Simulation summary

ZnGeAsP (Cc) (at 600 K) was studied in r2SCAN meta-GGA, where its third-order anharmonic force in classically sampled thermal configurations as a percent of the harmonic force equals 23, its four-phonon percentage of the total scattering rate of heat-carrying phonons equals 14 and its percentage of lattice thermal conductivity from wave-like tunnelling equals 1.
Within r2SCAN+U, monoclinic UB4O8 (C2/c) (T = 300 K) is found to have a third-order anharmonic force in classically sampled thermal configurations as a percent of the harmonic force of 10, a four-phonon percentage of the total scattering rate of heat-carrying phonons of 3 and a percentage of lattice thermal conductivity from wave-like tunnelling of 4.
Within r2SCAN+U, triclinic CaFe2(P2O7)2 (P-1) (T = 600 K) is found to have a third-order anharmonic force in classically sampled thermal configurations as a percent of the harmonic force of 19, a four-phonon percentage of the total scattering rate of heat-carrying phonons of 26 and a percentage of lattice thermal conductivity from wave-like tunnelling of 44.
Within r2SCAN meta-GGA, stetindite (cerium(IV) orthosilicate) (T = 600 K) is found to have a third-order anharmonic force in classically sampled thermal configurations as a percent of the harmonic force of 20, a four-phonon percentage of the total scattering rate of heat-carrying phonons of 10 and a percentage of lattice thermal conductivity from wave-like tunnelling of 9.
Within r2SCAN meta-GGA, Si(SeO3)2 (P21/c) (at 600 K) is found to have a third-order anharmonic force in classically sampled thermal configurations as a percent of the harmonic force of 17, a four-phonon percentage of the total scattering rate of heat-carrying phonons of 9 and a percentage of lattice thermal conductivity from wave-like tunnelling of 9.
Within r2SCAN+rVV10, PdBr2 (C2/c) (at 600 K) is found to have a third-order anharmonic force in classically sampled thermal configurations as a percent of the harmonic force of 28, a four-phonon percentage of the total scattering rate of heat-carrying phonons of 33 and a percentage of lattice thermal conductivity from wave-like tunnelling of 11.
Cu2GaAlS4 (I-4) (at 300 K) was studied in r2SCAN meta-GGA, where its third-order anharmonic force in classically sampled thermal configurations as a percent of the harmonic force equals 19, its four-phonon percentage of the total scattering rate of heat-carrying phonons equals 13 and its percentage of lattice thermal conductivity from wave-like tunnelling equals 1.
Within r2SCAN+rVV10, hexagonal NaSrAs (P-62m) (T = 600 K) is found to have a third-order anharmonic force in classically sampled thermal configurations as a percent of the harmonic force of 25, a four-phonon percentage of the total scattering rate of heat-carrying phonons of 14 and a percentage of lattice thermal conductivity from wave-like tunnelling of 14.
cubic Hf3Zn3N (Fd-3m) (T = 300 K) was studied in r2SCAN meta-GGA, where its third-order anharmonic force in classically sampled thermal configurations as a percent of the harmonic force equals 14, its four-phonon percentage of the total scattering rate of heat-carrying phonons equals 6 and its percentage of lattice thermal conductivity from wave-like tunnelling equals 6.
Within r2SCAN meta-GGA, orthorhombic MgO (magnesium monoxide) (Ibam) (T = 600 K) is found to have a third-order anharmonic force in classically sampled thermal configurations as a percent of the harmonic force of 21, a four-phonon percentage of the total scattering rate of heat-carrying phonons of 10 and a percentage of lattice thermal conductivity from wave-like tunnelling of 10.
Within r2SCAN meta-GGA, orthorhombic Sr2ZrO4 (Pbam) (T = 600 K) is found to have a third-order anharmonic force in classically sampled thermal configurations as a percent of the harmonic force of 22, a four-phonon percentage of the total scattering rate of heat-carrying phonons of 13 and a percentage of lattice thermal conductivity from wave-like tunnelling of 17.
Within r2SCAN meta-GGA, monoclinic Sr2Pd3O8 (C2/m) (T = 600 K) is found to have a third-order anharmonic force in classically sampled thermal configurations as a percent of the harmonic force of 20, a four-phonon percentage of the total scattering rate of heat-carrying phonons of 7 and a percentage of lattice thermal conductivity from wave-like tunnelling of 5.
cubic YB12 (yttrium dodecaboride) (Fm-3m) (T = 300 K) was studied in r2SCAN meta-GGA, where its third-order anharmonic force in classically sampled thermal configurations as a percent of the harmonic force equals 13, its four-phonon percentage of the total scattering rate of heat-carrying phonons equals 2 and its percentage of lattice thermal conductivity from wave-like tunnelling equals 3.
CuCdAlS3 (Cm) (at 600 K) was studied in r2SCAN meta-GGA, where its third-order anharmonic force in classically sampled thermal configurations as a percent of the harmonic force equals 29, its four-phonon percentage of the total scattering rate of heat-carrying phonons equals 29 and its percentage of lattice thermal conductivity from wave-like tunnelling equals 7.
Within r2SCAN+U, mullite-type LaMn2O5 (T = 600 K) is found to have a third-order anharmonic force in classically sampled thermal configurations as a percent of the harmonic force of 20, a four-phonon percentage of the total scattering rate of heat-carrying phonons of 5 and a percentage of lattice thermal conductivity from wave-like tunnelling of 10.
Within r2SCAN+rVV10, rhombohedral CdIn4P4S (R3m) (T = 300 K) is found to have a third-order anharmonic force in classically sampled thermal configurations as a percent of the harmonic force of 18, a four-phonon percentage of the total scattering rate of heat-carrying phonons of 25 and a percentage of lattice thermal conductivity from wave-like tunnelling of 0.00.